An In atom (bonded to 5 O; 3.02 Å from the defect) at an O vacancy holding one H (charge -1; as H on metal; the missing O was bonded to 1 In, 1 Ga and 2 Zn; nearest metals Zn at 1.9 Å, Zn at 2.1 Å, In at 2.7 Å, Ga at 2.7 Å and Zn at 3.1 Å) in amorphous InGaZnO4 was studied in r2SCAN meta-GGA (remark: such values missed their lab check, which had only other elements; a learned potential made the glass; metals trap two of the electrons, and in HSE06 such forms are almost never as stable as charge +1), where its ¹¹⁵In nuclear quadrupole coupling constant (C_Q) equals 237 MHz and its asymmetry parameter η of the electric field gradient tensor equals 0.56.